According to DD-PBE0 on HSE06 geometries, Pt(Ge) in Ge (experimental lattice constants, +1 charge state, S = 1/2, approximate C_3v symmetry) (remark: sensitive to the k-mesh) has a N↑ − N↓ summed over all Ge atoms of 0.79 electrons and a N↑ − N↓ summed over all Pt atoms of 0.22 electrons.